r2SCAN+rVV10 run on amorphous SiO2 slab carrying 4.1 F atoms per nm² of surface, etch step (*O)SiF3 + ClF3(g) → *OClF2 + SiF4(g) (ClF3 breaking the last Si-O back bond; once the site has reacted with 1 HF), at the Si that starts bonded to F at 1.56, F at 1.57, F at 1.57 and O at 1.61 Å, whose 1.61 Å bond breaks, 1.45 nm² cell (remark: this method missed its lab check on barriers; a lower path may exist; one patch of a glass that a learned potential made; one site of one small amorphous model; the surface is metastable, as it has a lower form) finished: reaction barrier measured from the adsorbed initial state = 0.43 eV, transition-state energy relative to the separated reactants = 0.13 eV, effective barrier (largest energy rise from an earlier to a later state along the pathway, including desorption) = 0.43 eV